Simulation summary

Q: What does Boltzmann equation in PET-MAD, on a structure that the potential relaxed and DFT didn't give for BaCu6O4 in P21/c (temperature: 300)?
A: The isotropic average of the lattice thermal conductivity κl at 300 K from MLP-based BTE calculations is 0.84 W/(m K), the κL along the highest-κL direction (BTE, MLIP, 300 K) is 0.98 W/(m K), the Boltzmann-transport lattice thermal conductivity κl along the poorest-conducting direction at 300 K from a machine-learned force field is 0.76 W/(m K), the MLIP-BTE average κ_lat at 300 K with no isotope scattering is 0.84 W/(m K), the mean ratio of phonon linewidth to phonon frequency at 300 K from the Boltzmann equation with MLIP force constants is 3.58 % and the fractional contribution of the wave-like channel to κph at T = 300 K from the BTE using a machine-learning potential (MLP) is 38.95 %.

Q: What does Boltzmann equation in PET-OMat, on a structure that the potential relaxed and DFT didn't give for MnCoRbO4 in #11 (temperature: 300)?
A: The isotropic average of the lattice thermal conductivity κl at 300 K from MLP-based BTE calculations is 16.66 W/(m K), the κL along the highest-κL direction (BTE, MLIP, 300 K) is 25.37 W/(m K), the Boltzmann-transport lattice thermal conductivity κl along the poorest-conducting direction at 300 K from a machine-learned force field is 1.43 W/(m K), the ratio of κL along the most conductive direction to that along the least conductive at 300 K (Boltzmann transport, ML interatomic potential) is 17.76, the MLIP-BTE average κ_lat at 300 K with no isotope scattering is 16.69 W/(m K) and the mean ratio of phonon linewidth to phonon frequency at 300 K from the Boltzmann equation with MLIP force constants is 2.50 %.

Task: estimate the Boltzmann equation in PET-MAD, on a structure that the potential relaxed and DFT didn't result for RbNaCaI4 in Pnma (temperature: 300).
Answer: isotropic average of the lattice thermal conductivity κl at 300 K from MLP-based BTE calculations 0.39 W/(m K), κL along the highest-κL direction (BTE, MLIP, 300 K) 0.66 W/(m K), Boltzmann-transport lattice thermal conductivity κl along the poorest-conducting direction at 300 K from a machine-learned force field 0.25 W/(m K), ratio of κL along the most conductive direction to that along the least conductive at 300 K (Boltzmann transport, ML interatomic potential) 2.66, MLIP-BTE average κ_lat at 300 K with no isotope scattering 0.39 W/(m K) and mean ratio of phonon linewidth to phonon frequency at 300 K from the Boltzmann equation with MLIP force constants 5.70 %

Task: estimate the Boltzmann equation in PET-MAD, on a structure that the potential relaxed and DFT didn't result for CdAgRbTeSe in #62 (temperature: 300).
Answer: isotropic average of the lattice thermal conductivity κl at 300 K from MLP-based BTE calculations 0.46 W/(m K), κL along the highest-κL direction (BTE, MLIP, 300 K) 0.56 W/(m K), Boltzmann-transport lattice thermal conductivity κl along the poorest-conducting direction at 300 K from a machine-learned force field 0.40 W/(m K), ratio of κL along the most conductive direction to that along the least conductive at 300 K (Boltzmann transport, ML interatomic potential) 1.41, MLIP-BTE average κ_lat at 300 K with no isotope scattering 0.46 W/(m K) and mean ratio of phonon linewidth to phonon frequency at 300 K from the Boltzmann equation with MLIP force constants 6.81 %

Q: What does Boltzmann equation in PET-OMat, on a structure that the potential relaxed and DFT didn't give for Ni2KO4 in #11 (temperature: 300)?
A: The isotropic average of the lattice thermal conductivity κl at 300 K from MLP-based BTE calculations is 6.95 W/(m K), the κL along the highest-κL direction (BTE, MLIP, 300 K) is 10.89 W/(m K), the Boltzmann-transport lattice thermal conductivity κl along the poorest-conducting direction at 300 K from a machine-learned force field is 2.05 W/(m K), the ratio of κL along the most conductive direction to that along the least conductive at 300 K (Boltzmann transport, ML interatomic potential) is 5.30, the MLIP-BTE average κ_lat at 300 K with no isotope scattering is 7.12 W/(m K) and the mean ratio of phonon linewidth to phonon frequency at 300 K from the Boltzmann equation with MLIP force constants is 2.09 %.

Task: estimate the Boltzmann equation in PET-MAD, on a structure that the potential relaxed and DFT didn't result for Y2Ge2O7 in Fd-3m (temperature: 300).
Answer: isotropic average of the lattice thermal conductivity κl at 300 K from MLP-based BTE calculations 7.69 W/(m K), κL along the highest-κL direction (BTE, MLIP, 300 K) 7.69 W/(m K), Boltzmann-transport lattice thermal conductivity κl along the poorest-conducting direction at 300 K from a machine-learned force field 7.69 W/(m K), ratio of κL along the most conductive direction to that along the least conductive at 300 K (Boltzmann transport, ML interatomic potential) 1.00, MLIP-BTE average κ_lat at 300 K with no isotope scattering 7.72 W/(m K) and mean ratio of phonon linewidth to phonon frequency at 300 K from the Boltzmann equation with MLIP force constants 1.90 %

Q: What does Boltzmann equation in PET-MAD, on a structure that the potential relaxed and DFT didn't give for ZnLi2GeO2NF in #17 (temperature: 300)?
A: The isotropic average of the lattice thermal conductivity κl at 300 K from MLP-based BTE calculations is 18.52 W/(m K), the κL along the highest-κL direction (BTE, MLIP, 300 K) is 24.72 W/(m K), the Boltzmann-transport lattice thermal conductivity κl along the poorest-conducting direction at 300 K from a machine-learned force field is 7.28 W/(m K), the ratio of κL along the most conductive direction to that along the least conductive at 300 K (Boltzmann transport, ML interatomic potential) is 3.40, the MLIP-BTE average κ_lat at 300 K with no isotope scattering is 19.46 W/(m K) and the mean ratio of phonon linewidth to phonon frequency at 300 K from the Boltzmann equation with MLIP force constants is 0.99 %.

Q: What does Boltzmann equation in PET-OMat, on a structure that the potential relaxed and DFT didn't give for Sr2Dy2CuAuTe3Se3 in P21/m (temperature: 300)?
A: The isotropic average of the lattice thermal conductivity κl at 300 K from MLP-based BTE calculations is 0.44 W/(m K), the κL along the highest-κL direction (BTE, MLIP, 300 K) is 0.64 W/(m K), the Boltzmann-transport lattice thermal conductivity κl along the poorest-conducting direction at 300 K from a machine-learned force field is 0.31 W/(m K), the ratio of κL along the most conductive direction to that along the least conductive at 300 K (Boltzmann transport, ML interatomic potential) is 2.06, the MLIP-BTE average κ_lat at 300 K with no isotope scattering is 0.44 W/(m K) and the mean ratio of phonon linewidth to phonon frequency at 300 K from the Boltzmann equation with MLIP force constants is 7.80 %.